Simulation summary

When AlSb (F-43m) with C on 6.25% of the Sb sites (1.1×10²¹ cm⁻³) (periodic array of neutral dopants, at the undoped r2SCAN+rVV10 lattice, no spin-orbit coupling) is calculated with TASK on r2SCAN geometries (remark: not checked against measurements), the undoped-host L-valley offset EL − Ec is 0.373 eV and the energy of the Γ valley above the CBM (undoped) is 0.956 eV.
When the reaction Ir(C2H4)2(acac)* → Ir(C2H4)(acac)* + C2H4* on Ir(111) precovered with 5.6 CO per nm² (1.61 nm² cell, acac: acetylacetonate) is calculated with harmonic transition-state theory on r2SCAN+rVV10//rev-vdW-DF2 (remark: the same calculation in rev-vdW-DF2 missed its lab check on clean surfaces' barriers; may be too fast, as any rise to the separated fragments isn't counted), the lg(k_fwd/s⁻¹) at 200 °C is 6.2, the lg(k_fwd/s⁻¹) at 300 °C is 7.5, the lg(k_fwd/s⁻¹) at 400 °C is 8.3 and the log10 of the unblocked reaction probability per gas-surface encounter at 300 °C (no blocking by the layer) is 0.0.
We ran RPBE on interstitial B at the Σ3 (112)[1-10] STGB in fluorite CoSi2 (solute concentration at the boundary of 1 atom/1.04 nm²) (remark: not checked against measurements; it's nearly two separate defects in one place; the fracture surfaces are metastable) and found that its Rice-Wang embrittlement energy per solute atom, signed negative for embrittlers and positive for cohesion enhancers, solute not redistributed after cleavage is 0.28 eV.
When Ca on Ga's site next to Fe on Ga's site in wurtzite GaN in P63mc (charge +1, spin 5/2, about Cs symmetry, nucleus: Ga with 4 N at 1.92 to 1.97 Å, 5.29 Å from the atom with the most spin) is calculated with DD-PBE0 on HSE06 geometries (remark: the ground state is unsure), the ⁶⁹Ga quadrupole coupling constant is 20.9 MHz and the net spin within the atom's Voronoi cell is -0.006 electrons.
We ran PBEsol on r2SCAN geometries on vacancy-assisted niobium migration in trinickel silicide in Pm-3m, #221 (Ni sublattice, paired with V_Ni, rich limits at the elemental references or the onset of spontaneous vacancy formation, other compounds not considered) (remark: the same calculation in r2SCAN missed its lab check; an upper bound; diffusion in real samples may be far faster) and found that its diffusion activation energy at the equilibrium vacancy concentration under Ni-rich conditions is 2.40 eV and its diffusion activation energy at the equilibrium vacancy concentration under Si-rich conditions is 1.69 eV.
We ran r2SCAN + harmonic transition-state theory on I_i migration in nickel monosilicide in Pnma, #62 (in its stable configuration I displaces Si and occupies its site, along [010], where diffusion is fastest, HI and H2 partial pressures of 1 bar each, dilute limit assumed, compound formation neglected) (remark: not checked against measurements; the lowest interstitial has a host atom off its site, which may take a high barrier to reach; the small cell strains the interstitial, raising its energy; the small cell strains the saddle, raising its energy; one saddle of the network is mostly a move of host atoms, with an assumed prefactor) and found that its log10 permeability in atoms/(m·s) at 100 °C is -108.0, its log10 permeability in atoms/(m·s) at 400 °C is -52.4 and its log10 permeability in atoms/(m·s) at 800 °C is -26.6.
When a Zn atom (bonded to 4 O; 3.56 Å from the defect) at an O vacancy holding one H (charge +1; as H on metal; the missing O was bonded to 2 In and 1 Ga; nearest metals In at 2.1 Å, In at 2.3 Å, Ga at 2.7 Å, Zn at 3.0 Å and Ga at 3.2 Å) in amorphous In-Ga-Zn oxide (In:Ga:Zn = 2:1:3) is calculated with r²SCAN (remark: such values missed their lab check; a learned potential made the glass; includes a lasting rearrangement of the glass), the QCC C_Q for Zn-67 is 22.1 MHz and the ηQ is 0.46.
We ran PBE0-D3(BJ) on r2SCAN+rVV10 geometries on the reaction Si-C + CH3OH → Si-OCH3 + H-C of one molecule with one Si-C bond in amorphous Si-O-C network in which 9% of the atoms are C and none are H (model stoichiometry Si42C10O64) (reactive Si–C bond of 1.97 Å, one chosen for a low product, attacked Si bound to 3 O and 1 C, leaving C bound to 4 Si, angles 100°, 110° and 111° to the bond) (remark: not checked against measurements; the glass is a bond-switching model; other bonds change too) and found that its E(pre-reaction complex) − E(empty glass) − E(free molecule) is -0.56 eV.
When the removal of one surface atom as AuF(g) on initially unpassivated gold (100) surface with fluorine adsorbed to an areal density of 17.8 atoms/nm² (A = 1.34 nm² per surface cell) is calculated with r2SCAN+rVV10 (remark: not checked against measurements; a rebuilt layer, which a real surface needn't reach; an upper bound), the lowest-energy removal cost among the sites examined, any ligands taken off the surface is 3.08 eV.
When a Si atom (bonded to 1 H at 1.50 Å, 1 O at 1.73 Å and 3 Si at 2.35 to 2.53 Å; bonded to the added H; 0.6 Å into the Si from the interface) at a regular Si-Si bond with added H (charge -1; 0.3 Å into the amorphous SiO2 from the interface) in a stack of SiO2/Si(001) interface is calculated with PBEsol ΔSCF on HSE06 geometries (remark: atoms' shifts narrowly missed their lab check; one small model of the interface; the passivant doesn't stay bonded at the defect; the frozen core made Si's shifts 12% too large in test molecules), the defect-induced shift in the Si 2p binding energy of the same atom is -0.81 eV, the initial-state part of the defect-induced Si 2p BE shift (same atom, with vs. without the defect) is -0.82 eV and the Si 2p ΔBE, final-state part (with defect minus without, same atom) is 0.01 eV.
When an O atom (bonded to 3 In; 3.09 Å from the defect) at an O vacancy holding two H (charge +2; as one H on metal and a hydroxyl; the missing O was bonded to 3 In and 1 Ga; nearest metals In at 2.1 Å, In at 2.2 Å, Ga at 2.4 Å, In at 2.4 Å and Ga at 3.7 Å) in amorphous multicomponent oxide with In, Ga and Zn cations in a mole ratio of 3:2:1 is calculated with LAK on r2SCAN geometries (remark: such values missed their lab check; a learned potential made the glass), the electric quadrupole coupling constant C_Q of the O-17 nucleus is 4.91 MHz.
We ran HSE06 ΔSCF on a Hf atom (bonded to 6 O at 1.98 to 2.15 Å; 2.5 Å from the defect's centre; 1.2 Å into the amorphous HfO2 from the interface) at an O vacancy with added H (charge +3; 1.0 Å into the amorphous HfO2 from the interface) in a stack of bilayer of a-HfO2 on top of a-InGaZn4O7 (remark: atoms' shifts narrowly missed their lab check; one small model of the interface; includes a wider rearrangement of the stack; atoms move off their sites; the passivant doesn't stay bonded at the defect; the frozen core made Hf's shifts 21% too large in test molecules) and found that its defect-induced shift in the Hf 4f binding energy of the same atom is 0.35 eV.
We ran ωB97M-V//ωB97X-D3(BJ) on the gas-phase ligand exchange Ru(acac)2(CO)2 + SiH(CH3)3 → RuH(acac)(CO)2 + Si(CH3)3(OC(CH3)(CHC(CH3)(O))) (acac: acetylacetonate) (remark: not checked against measurements) and found that its enthalpy change from reactants to products at 298 K is 12.4 kJ mol⁻¹, its reaction free energy ΔG at 100 °C and 1 bar is -4.0 kJ mol⁻¹, its reaction free energy ΔG at 200 °C and 1 bar is -8.3 kJ mol⁻¹, its reaction free energy ΔG at 300 °C and 1 bar is -12.5 kJ mol⁻¹ and its reaction free energy ΔG at 400 °C and 1 bar is -16.8 kJ mol⁻¹.
When the formation of Ti(CH2)Cl3 and OH from Ti(CH3)Cl3 and a free O atom via gas-phase abstraction is calculated with PBE0-D3(BJ)//ωB97X-D3(BJ) (remark: the same calculation in ωB97M-V missed its lab check on transition metals' reaction enthalpies), the enthalpy change from reactants to products at 298 K is -19.8 kJ mol⁻¹.
When a cobalt dopant on a hafnium site in HZO in Pc, #7 (polar orthorhombic phase, Hf and Zr in alternate (001) planes, charge -3, spin 1, about C1 symmetry, nucleus: O with 2 Zr at 2.09 to 2.14 Å and 1 Hf at 2.16 Å, 2.42 Å from the atom with the most spin) is calculated with HSE, the site-projected net spin of p character (PAW sphere) is 0.006 electrons.
We ran ωB97X-D3(BJ) on the transition state of the gas-phase protolysis Mo(CH2CHCH2)4 + HCl → Mo(CH2CHCH2)3Cl + CH3CHCH2 (singlet path, step 1 of 2) and found that its r(H–C) for the bond made in the reaction is 1.35 angstrom and its H-C Mayer bond order (bond formed by the reaction) is 0.41.